Within PBEsol, Ca3Hg4Po (space group R-3m) is found to have a volume per atom of 27.2 A^3/atom.